Computed values

[r2SCAN] Y2RuIn3 in #194, Ru_{i}^{0}, 36-atom simulation cell, with respect to the elemental phases: energy of formation = 2.03 eV
[HSE06] ZnGa2S2Te2 in #1, V_{Zn}^{0}, 35-atom simulation cell, with respect to the elemental phases (remark: doubtful: it includes the strain energy of another functional's geometry): energy of formation = 2.61 eV
[PBEsol] CuInSn in R-3m, neutral Cu vacancy, 24-atom cell, from the pure elements: energy of formation = 0.31 eV
[OFR2] KCd4As3 in #166, V_{K}^{0}, 32-atom simulation cell, with respect to the elemental phases (remark: doubtful: it includes the strain energy of another functional's geometry): energy of formation = 2.32 eV
[HSE06] La2YLuO6 in #14, Lu_{Y}^{0}, 40-atom simulation cell, with respect to the elemental phases: energy of formation = 0.01 eV
[PBEsol] TaMnB4 in #191, V_{B}^{0}, 48-atom simulation cell, with respect to the elemental phases (remark: doubtful): energy of formation = 0.51 eV
[r2SCAN] Nb8Mn in #139, N_{i}^{0}, Mn-rich environment, 27 atoms per supercell: energy of formation = -2.65 eV
[HSE06] Ba3Sc2BiO9 in #164, V_{Ba}^{0} (site 2 of 2), 30-atom simulation cell, with respect to the elemental phases (remark: doubtful: it includes the strain energy of another functional's geometry): energy of formation = 11.12 eV
[PBEsol] Sr3Ga3N5 in #2, V_{N}^{0} (site 2 of 5), 44-atom simulation cell, with respect to the elemental phases: energy of formation = 2.37 eV
[PBEsol] Ba3Ti2MnO9 in #164, V_{Ba}^{0} (site 2 of 2), 30-atom simulation cell, with respect to the elemental phases: energy of formation = 8.38 eV
[r²SCAN+rVV10+SOC] Ta5BGe3 in #193, C_{i}^{0}, 36-atom simulation cell, with respect to the elemental phases (remark: doubtful: it includes the strain energy of another functional's geometry): energy of formation = 2.59 eV
[HSE06] Sr2AlBiO6 in #87, V_{O}^{0} (6-fold site), 30-atom simulation cell, with respect to the elemental phases (remark: doubtful: it includes the strain energy of another functional's geometry): energy of formation = 2.51 eV